Computed values

When CaZrO2I2 (P4mm) (at 0.5 GPa) is calculated with PBE+D3(BJ), the average volume per atom is 21.6 A^3/atom. We ran PBE on MnPtPd2Ni4 (Pmmm) and found that its lattice constant a is 3.646 Å, its cell parameter along the b axis is 3.763 Å, its lattice parameter c is 7.590 Å, its ρ is 11.12 g/cc and its mean nearest-neighbour (NN) spacing is 2.605 Å. When OSSr2 (P4/mmm, #123) is calculated with PBE, the calculated minimum direct band gap is 2.208 eV. When MoNb2O8W (C2/m, #12) is calculated with PET-OMat-S (machine-learned potential) (remark: doubtful: it relaxed to a cell whose proportions differ from the given one's by over 8%; without LO-TO splitting), the highest phonon wavenumber at q = 0 (without LO–TO splitting) is 701 cm^-1. When C5Si4Sn (R3m, #160) is calculated with MACE-MPA-0 (machine-learned potential), the isotropic shear modulus μ (Hill approximation) is 124.8 GPa, the Young's modulus E in the Hill approximation is 307.2 GPa, the C11 is 372.7 GPa, the C12 is 107.1 GPa, the C13 is 78.91 GPa and the C33 is 433.7 GPa. When a 2D slab of NbS2 is calculated with PBE, the mean nearest-neighbour (NN) spacing is 2.483 Å, the separation of the outermost nuclei along the surface normal is 3.121 Å, the lattice constant a is 3.345 Å and the average nearest-neighbor distance at the 3-coordinate S site is 2.483 Å. We ran r²SCAN on HfCrFe2 (P4/mmm) and found that its min. optical phonon freq. at Γ (imag. as negative) is 109.1 cm^-1. We ran WC on Al2CoNi2Ti (P3m1, #156) (ε_biax = +2% in the (0001) plane) and found that its average volume per atom is 12.5 A^3/atom.